Q: What does r²SCAN give for InLa4Sn3Zn4 (space group No. 6)?
A: The E_form is -0.63 eV per atom.

Task: estimate the LDA result for OsSi2V5 (space group No. 115) (remark: doubtful: it includes the strain energy of another functional's geometry).
Answer: E_form -0.60 eV per atom

Task: estimate the WC result for Ni3Pd3V2 (space group No. 69) (remark: doubtful: it includes the strain energy of another functional's geometry).
Answer: E_form -0.14 eV per atom

Task: estimate the HSE06 result for C2Cr3N2Nb (space group No. 12).
Answer: E_form 0.08 eV per atom

Task: estimate the PBEsol result for Al4AsNP2 (space group No. 25).
Answer: E_form -0.56 eV per atom

Task: estimate the SevenNet-0 (machine-learned potential) result for C4TiW2Zr (space group No. 12).
Answer: E_form -0.51 eV per atom

Q: What does HSE06 give for AlO3Sb (space group No. 160)?
A: The E_form is -2.13 eV per atom.

Task: estimate the LDA result for GeO6Si2 (space group No. 21) (remark: doubtful: it includes the strain energy of another functional's geometry).
Answer: E_form -2.60 eV per atom

Task: estimate the r2SCAN+rVV10 result for Pb5Se6 (space group No. 166).
Answer: E_form -0.52 eV per atom

Task: estimate the PBEsol result for cubic SrHfO3 (space group Pm-3m) (started as Pm-3m).
Answer: E_form -3.47 eV per atom
As measured, SrHfO3 (monoclinic) has a formation enthalpy of -1783.6 kJ/mol (298 K).

Task: estimate the HSE06 result for HgKRbSb (space group No. 186) (remark: doubtful: it includes the strain energy of another functional's geometry).
Answer: E_form -0.29 eV per atom

Task: estimate the r²SCAN result for As3Hf8PPd4 (space group No. 8).
Answer: E_form -0.88 eV per atom

Task: estimate the PBEsol result for NbRu4Al3 (space group I41/amd).
Answer: E_form -0.65 eV per atom

Q: What does MACE-MPA-0 (machine-learned potential) give for Al3Ca3O14Si2Ta (space group No. 150)?
A: The E_form is -3.20 eV per atom.

Q: What does MACE-MPA-0 (machine-learned potential) give for Nb3SnO6 (space group P6322)?
A: The E_form is -2.23 eV per atom.

Q: What does MACE-MPA-0 (machine-learned potential) give for CoPd2Ti (space group No. 123)?
A: The E_form is -0.45 eV per atom.